Calculated properties

r2SCAN run on α-quartz silica, F-Hf pair (F_i–Hf_Si) (remark: the host may rearrange around Hf_Si–F_i(0); Hf_Si–F_i can rearrange into a lower defect; F_i can rearrange into a lower defect) finished: E_bind (positive means attraction) for (Hf_Si–F_i)^0 formed from Hf_Si^0 + F_i^0 = 0.86 eV
r²SCAN+rVV10 run on C5H4N2O5Pb in P21/c, (001) surface, ending in H (out of CHON) over CON (out of CHON), C3O, CO2N, H, PbH2O, PbH2O, H, CO2N, C3O, CHON, CHON and C3O finished: Δz of surface H (positive away from the slab center) = -0.06 Å
r²SCAN with HSE06 band edges run on orthorhombic MgZn2S3 in #44, substitutional Fe on the Mg site (FeMg) finished: donor level (+1/0) above E_v = 1.29 eV, donor level (+1/0) below E_c = 2.40 eV, acceptor level (0/-1) above E_v = 3.23 eV, acceptor level (0/-1) below E_c = 0.46 eV
r2SCAN run on monoclinic MgH4C4O6 in #15, (1 1 -1)-oriented surface, MgH termination above 2 O finished: specific surface energy = 0.50 J m-2
r²SCAN with HSE06 band edges run on triclinic Ca2Mg(PO4)2·2H2O in #2, substitutional Li on the Ca site (LiCa) (remark: further charges may be stable) finished: zero-phonon line energy E_ZPL for capture of an electron by the defect with charge 0 = 5.65 eV, Franck–Condon shift for electron capture at charge 0 = 1.52 eV, average phonon energy for electron capture in charge state 0 = 107 meV, lower limit of the Huang-Rhys parameter for electron capture at q = 0 = 14.2, classical barrier for nonradiative electron capture in the 0 charge state = 2.80 eV, luminescence peak if a centre of charge 0 captures an electron radiatively = 4.13 eV
r²SCAN with HSE06 band edges run on SrBe2N2 in I4/mcm, Ga on Be's site, in the growth that favours it most finished: ΔE_f(q = +1) with the Fermi energy at the VBM = -0.29 eV, ΔE_f(q = -1) with the Fermi energy at the VBM = 4.94 eV
r²SCAN+rVV10 run on stannite Cu2HgSiTe4, neutral vacancy on the Hg sublattice (VHg), in the mercury-rich limit finished: unrelaxed formation energy E_f = 1.01 eV, total magnetic moment change ΔM = 0.0 Bohr magnetons
r²SCAN+rVV10 run on monoclinic FeTaTe2 in #8 finished: vacuum level difference between the two sides of the monolayer = 0.13 eV, monolayer thickness between outermost atomic centers = 3.56 Å, strain ε of the layer when freed from the bulk = 0.0 %, basal spacing of the crystal = 6.82 Å, shortest interlayer contact = 4.00 Å